How well do first-principles methods describe NaAs (P212121)?

Formation energy: calculated: HSEsol -0.442 eV/atom; r2SCAN+rVV10 -0.503 eV/atom; DFT (r2SCAN) -0.512 eV/atom; hybrid DFT (HSE06) -0.438 eV/atom; DFT (PBEsol) -0.362 eV/atom; SevenNet-0 (machine-learned potential) -0.388 eV/atom | experiment: -96.2 kJ/mol, or -0.499 eV/atom (formation enthalpy, single crystal, 298.15 K)